Al<sub>2</sub>AsSb (space group R3m), (11-20) face, d<sub>slab</sub> = 8.5 Å | PBEsol (remark: doubtful: it includes the strain energy of another functional's geometry) | surface energy 0.64 J/m2